Simulation summary

2D SnS (monolayer, SnS prototype), at -2% strain along the zigzag axis with the other axis held, uniform polarization reversal at fixed lattice, s is the path length over all atoms
functional: r2SCAN+rVV10
remark: not checked against measurements
metal polar displacement (armchair, s = 0.14 Å): 0.34 Å
metal polar displacement (armchair, s = 0.26 Å): 0.25 Å
metal polar displacement (armchair, s = 0.41 Å): 0.13 Å
metal polar displacement (armchair, s = 0.55 Å): 0.05 Å
metal polar displacement (armchair, s = 0.71 Å): 0.00 Å